rev-vdW-DF2 gives subsurface interstitial Cl under the Si-terminated hexagonal MoSi2(10-11) surface (1.4 Cl atoms/nm², most stable site 2.15 to 4.3 Å deep) (remark: metastable, as a structure with a displaced host atom lies over 1 eV lower) a maximum host-atom displacement Δr_max of 0.85 angstrom and an elastic energy of the host crystal of 4.32 eV. ωB97M-V//ωB97X-D3(BJ) predicts that the gas-phase oxidative addition NbHCp2 + H2O → NbH2Cp2(OH) (remark: this method missed its lab check on activation energies) has an activation enthalpy ΔH‡ at 298 K for the singlet pathway from isolated reactants of 35.2 kJ/mol. DFT-r2SCAN gives an O atom (bonded to 1 In and 2 Zn; 1.69 Å from the defect) at interstitial H (charge +1; as a hydroxyl; nearest metals Zn at 2.5 Å, Zn at 2.5 Å, In at 2.6 Å, Zn at 2.9 Å and Zn at 2.9 Å) in amorphous In-Zn mixed oxide with a molar In-to-Zn ratio of 1:1 (remark: such values missed their lab check; a learned potential made the glass) a ¹⁷O quadrupole coupling C_Q (eQV_zz/h) of 3.22 MHz and a quadrupolar asymmetry parameter ηQ of 0.75. transition-state theory on r2SCAN+rVV10 gives the reaction Si-H + CH3OH → Si-OCH3 + H2 of one molecule with one Si-H bond in hydrogenated amorphous silicon, with 10% H (modelled as H12Si108) (at one 1.5 Å bond picked for a low transition state, with the attacked Si bonded to H at 1.50, Si at 2.35, Si at 2.45 and Si at 2.49 Å, and the leaving H to 1 Si) (remark: not checked against measurements; a learned potential made the glass; other bonds change too; no tunnelling or back reaction) a log10(A/s⁻¹) at 25 °C (ZPE term included in A) of 12.8, a common logarithm of the rate constant in s⁻¹ at T = 400 °C, given a molecule neighboring the bond of -0.5, a log10(A/s⁻¹) at 400 °C (ZPE term included in A) of 12.1, a common logarithm of the rate constant in s⁻¹ at T = 900 °C, given a molecule neighboring the bond of 4.7 and a log10(A/s⁻¹) at 900 °C (ZPE term included in A) of 11.9.